Calculated properties

Crystal & Space group & System & Theory & Result \\
\hline
Cd4ZnSe5 & R3m & Zn vacancy & r²SCAN+rVV10 with HSE06 band edges & number of unpaired electrons in the +2 charge state 0.00; number of unpaired electrons in the 0 charge state 0.00; number of unpaired electrons in the -1 charge state 1; number of unpaired electrons in the -2 charge state 0.00 \\
cadmium diphosphide (CdP$_{2}$) & Pna2$_{1}$ & (010) surface plane, P-terminated, with Cd beneath, from the bulk band edges & HSE06 & VBM depth below vacuum 5.41 eV \\